Computed values

SnHfTi2O8 [P3m1]
functional: MS2
remark: doubtful: it includes the strain energy of another functional's geometry
enthalpy of formation: -2.72 eV/atom

Al8C3Si2Ge [Cm]
functional: DFT-PBE
enthalpy of formation: 0.13 eV/atom

Sn2TiKO6 [No. 38]
functional: MACE-MPA-0 (machine-learned potential)
enthalpy of formation: -2.01 eV/atom

BiSnCu2 [No. 187]
functional: optB88-vdW
enthalpy of formation: 0.15 eV/atom

In6Te3SeS2, nanosheet
functional: DFT-PBEsol
enthalpy of formation: -0.37 eV/atom

ordered InAs0.375P0.125Sb0.5 [No. 156]
functional: PET-OMAD-S (machine-learned potential)
enthalpy of formation: -0.10 eV/atom

SiH [No. 164]
functional: r2SCAN+D3(BJ)
enthalpy of formation: 0.04 eV/atom

ordered Mg0.5Cd0.5S0.5Te0.25Se0.25 [No. 6]
functional: PBE+D2
remark: doubtful: it includes the strain energy of another functional's geometry
enthalpy of formation: -0.76 eV/atom

BiSi2NbO8 [I-4m2]
functional: DFT-PBE
enthalpy of formation: -2.24 eV/atom

FeCoB [Ima2]
functional: DFT-PBEsol
enthalpy of formation: -0.35 eV/atom

Si5CGe4 [Imm2]
functional: MACE-MPA-0 (machine-learned potential)
enthalpy of formation: 0.18 eV/atom

orthorhombic Cu2GeSe3 [Imm2]
functional: DFT-r2SCAN
enthalpy of formation: -0.30 eV/atom
measured: formation enthalpy -174.5 kJ/mol (298 K, EMF)

BiAg3Se3 [No. 161]
functional: AM05
enthalpy of formation: -0.08 eV/atom

Ga2S2Se [Imm2]
functional: PET-MAD-S 1.6 (machine-learned potential)
enthalpy of formation: -0.78 eV/atom

PtSnS4 [No. 10]
functional: PBE+D3(BJ)
enthalpy of formation: -0.51 eV/atom

Hf3Ge3N8 [R3]
functional: MACE-MPA-0 (machine-learned potential)
enthalpy of formation: -0.71 eV/atom